Simulation summary

According to r2SCAN+D3(BJ), neutral antisite tellurium on the selenium sublattice (next to 3 Hf) in trigonal HfZrSe2Te2 [#164] (simulation box of 48 atoms) has an average outward displacement of the defect's nearest neighbors of 0.066 Å and a maximum host-atom displacement Δr_max of 0.080 Å.
At the PET-MAD-S 1.6+D3(BJ) (machine-learned potential) level, the monoclinic In5GaAs2Sb4 (100) surface [#5] (d_slab = 13.4 Å) shows a surface formation energy of 0.57 J/m².
According to HISS, neutral antisite zirconium on the indium sublattice in hexagonal Zr4InSiC2 [#187] (simulation box of 32 atoms) has a near-Fermi-level density of states (DOS, window half-width ≈ 0.4 eV) of 0.336 states/eV per atom.
At the PBEsol level, the tetragonal MgZn2SSe2 (100) surface [#119] (d_slab = 7.9 Å) shows a surface formation energy of 0.44 J/m².
According to PBEsol, neutral antisite antimony on the vanadium sublattice in tetragonal V4Co5Sb5 [#82] (28-atom cell, chemical potentials of the pure elements) has an E_f of 1.78 eV.
At the WC level, the tetragonal BeCu2I4 (101) surface [#121] (d_slab = 21.0 Å) (remark: doubtful: it includes the strain energy of another functional's geometry) shows a surface formation energy of 0.11 J/m².
According to LAK, the monoclinic CaTiF6 (100) surface [#12] (d_slab = 12.3 Å) has an EA of 4.47 eV.
At the PBEsol level, VGaO3 [Cmcm] (remark: not the ground state) shows a near-Fermi-level density of states (DOS, window half-width ≈ 0.2 eV) of 0.297 states/eV per atom, a spin polarisation near the Fermi level of 99.16 %, a Hill shear modulus of 81.89 GPa, a VRH-averaged elastic modulus E of 216.9 GPa, a highest spin moment of any atom of 1.644 μB and a ν_H of 0.324.
At the PBEsol level, a neutral missing silicon atom (site 1 of 5) in monoclinic Ge6Si5C [#6] (simulation box of 72 atoms) (remark: doubtful: a label or description may not fit the structure that was computed) shows a near-Fermi-level density of states (DOS, window half-width ≈ 0.4 eV) of 0.142 states/eV per atom.
According to r2SCAN+SOC, a neutral missing carbon atom (site 1 of 4) in triclinic Ta7VC8 [#2] (32-atom cell, chemical potentials of the pure elements) (remark: doubtful: it includes the strain energy of another functional's geometry) has an E_f of 0.70 eV.
At the optB86b-vdW level, a (110) film of NbMnCoGa (about 10 Å thick, with Rh for the outermost Co) shows a total magnetic moment per atom of 0.21 Bohr magnetons per atom.
At the r2SCAN level, orthorhombic MnV2Co6Ge3 [#71] shows a near-Fermi-level density of states (DOS, window half-width ≈ 0.4 eV) of 0.359 states/eV per atom, a spin polarisation near the Fermi level of 95.25 %, a Hill shear modulus of 100.2 GPa, a VRH-averaged elastic modulus E of 259.2 GPa, a highest spin moment of any atom of 3.605 μB and an energy relative to the composition-weighted average of MnCo2Ge and VCo2Ge in their Fm-3m forms of -21.39 meV/atom.
According to HSE06, gold on the copper site in trigonal Ti2CuAl3 [#156] (1-in-4 replacement) has a near-Fermi-level density of states (DOS, window half-width ≈ 0.4 eV) of 0.483 states/eV per atom.
According to PBEsol, the hexagonal NbCrGaC (11-20) surface [#186] (d_slab = 4.5 Å) has a surface formation energy of 2.60 J/m².
According to r2SCAN, neutral antisite arsenic on the copper sublattice in trigonal UCu2As2 [#164] (simulation box of 30 atoms) has a near-Fermi-level density of states (DOS, window half-width ≈ 0.4 eV) of 0.553 states/eV per atom, a spin polarisation near the Fermi level of 66.01 %, a total magnetic moment per cell of 12.07 μB and a highest spin moment of any atom of 2.119 μB.
According to vdW-DF2, the tetragonal Au3SnSb2 (100) surface [#139] (d_slab = 4.0 Å) has a vacuum work function of 4.69 eV.